Cs2HfCl6 in Fm-3m by DFT (r2SCAN) => shear modulus (Hill average) 6.34 GPa, Young's modulus (Hill average) 16.12 GPa, elastic constant C11 18.27 GPa, elastic constant C12 8.47 GPa, elastic constant C44 7.54 GPa
cesium bismuthide in #225, under 2 GPa pressure by PBE+D3(BJ) => shear modulus (Hill average) 7.29 GPa, Young's modulus (Hill average) 19.36 GPa, elastic constant C11 21.21 GPa, elastic constant C12 17.42 GPa, elastic constant C44 16.33 GPa
Ca3GeSe4 in Pm-3m by PET-MAD-S 1.6 (machine-learned potential) => shear modulus (Hill average) 33.47 GPa, Young's modulus (Hill average) 82.53 GPa, elastic constant C11 117.6 GPa, elastic constant C12 18.49 GPa, elastic constant C44 25.61 GPa, Poisson's ratio (Hill average) 0.233
6H-lead iodide by r2SCAN+rVV10 => shear modulus (Hill average) 6.84 GPa, Young's modulus (Hill average) 17.67 GPa, elastic constant C11 26.27 GPa, elastic constant C12 10.49 GPa, elastic constant C13 9.12 GPa [expt.: PbI2 (CdI2 type, P-3m1): shear modulus 6.59 GPa (298 K, Hill average of single-crystal elastic constants, Brillouin scattering)]
Ta4Nb3C7 in #160 by PET-OMat-S (machine-learned potential) => shear modulus (Hill average) 170.1 GPa, Young's modulus (Hill average) 429.7 GPa, elastic constant C11 516.8 GPa, elastic constant C12 176.4 GPa, elastic constant C13 212.4 GPa, elastic constant C33 480.8 GPa
MgPd in Pm-3m, on the lattice of MgAu by PET-MAD-S 1.6 (machine-learned potential) => shear modulus (Hill average) 20.74 GPa, Young's modulus (Hill average) 55.27 GPa, elastic constant C11 64.96 GPa, elastic constant C12 50.02 GPa, elastic constant C44 39.86 GPa, Poisson's ratio (Hill average) 0.333
Ba2ZrSnO6 in #123, under 8 GPa pressure by DFT (LDA) => shear modulus (Hill average) 114.2 GPa, Young's modulus (Hill average) 289.2 GPa, elastic constant C11 395.5 GPa, elastic constant C12 108.2 GPa, elastic constant C13 112.6 GPa
HfSi3O8 in #71 by DFT-PBE => shear modulus (Hill average) 137.9 GPa, Young's modulus (Hill average) 347.1 GPa
AgGaS2 in I-42d, on the lattice of AgGaSe2 by DFT-PBEsol => shear modulus (Hill average) 23.15 GPa, Young's modulus (Hill average) 55.84 GPa, elastic constant C11 53.76 GPa, elastic constant C12 19.52 GPa, elastic constant C13 21.37 GPa [expt.: unstrained AgGaS2 (I-42d): shear modulus 19 GPa, Young's modulus 52 GPa; unstrained AgGaS2 (chalcopyrite, I-42d): C11 87.9 GPa (Brillouin scattering), C13 59.2 GPa (Brillouin scattering); unstrained AgGaS2 (tetragonal, I-42d): C12 58.4 GPa (single crystal, 298 K)]
B4P2AsSb in #8 by PET-MAD-S 1.6 (machine-learned potential) => shear modulus (Hill average) 120.8 GPa, Young's modulus (Hill average) 281.7 GPa, Poisson's ratio (Hill average) 0.166, Vickers hardness (empirical estimate) 18.24 GPa, longitudinal speed of sound in a polycrystal 8.109 km/s, transverse speed of sound in a polycrystal 5.130 km/s
Ga6P2AsSb3 in Pmm2 by DFT (r2SCAN) => shear modulus (Hill average) 41.98 GPa, Young's modulus (Hill average) 103.7 GPa, Poisson's ratio (Hill average) 0.236, Vickers hardness (empirical estimate) 6.339 GPa, longitudinal speed of sound in a polycrystal 4.856 km/s
tin dioxide in #154, at the lattice parameters of TiO2 by DFT-PBE => shear modulus (Hill average) 8.33 GPa, Young's modulus (Hill average) 20.67 GPa, elastic constant C11 20.23 GPa, elastic constant C12 6.58 GPa, elastic constant C13 8.48 GPa [expt.: unstrained SnO2 (P42/mnm): Young's modulus 263 GPa (298 K); unstrained SnO2 (cassiterite (rutile structure), P42/mnm): shear modulus 101.8 GPa (298 K, isotropic average)]
Zr2TiSnS8 in #12 by PET-MAD-S 1.6 (machine-learned potential) => shear modulus (Hill average) 27.78 GPa, Young's modulus (Hill average) 69.27 GPa, Poisson's ratio (Hill average) 0.247, longitudinal speed of sound in a polycrystal 4.762 km/s, transverse speed of sound in a polycrystal 2.760 km/s, elastic Debye temperature 320.8 K
wurtzite cadmium telluride, initial space group Cmc21 by Stillinger-Weber (force field) => shear modulus (Hill average) 15.35 GPa, Young's modulus (Hill average) 38.93 GPa, elastic constant C11 49.44 GPa, elastic constant C12 18.43 GPa, elastic constant C13 16.21 GPa, elastic constant C33 51.68 GPa [expt.: CdTe (F-43m): shear modulus 14.2 GPa, Young's modulus 38.4 GPa]
ordered CaTe0.75Se0.25 in #221 by MACE-MPA-0 (machine-learned potential) => shear modulus (Hill average) 26.71 GPa, Young's modulus (Hill average) 64.99 GPa, elastic constant C11 83.56 GPa, elastic constant C12 15.56 GPa, elastic constant C44 22.71 GPa, Poisson's ratio (Hill average) 0.217
GaAl3As3P in #160 by GFN1-xTB (tight binding) => shear modulus (Hill average) 31.09 GPa, Young's modulus (Hill average) 80.44 GPa, elastic constant C11 113.8 GPa, elastic constant C12 44.59 GPa, elastic constant C13 36.73 GPa, elastic constant C33 121.2 GPa